Crystal & Space group & Theory & Result \\
\hline
Pt$_{9}$AgZn$_{2}$ & P4/mmm & r2SCAN & mean Bader charge (Pt) -0.22 e; mean Bader charge (Ag) 0.35 e; mean Bader charge (Zn) 0.83 e \\
La$_{2}$Rh$_{9}$B$_{6}$ & P6/mmm & r2SCAN & mean Bader charge (La) 1.66 e; mean Bader charge (Rh) -0.34 e; mean Bader charge (B) -0.04 e \\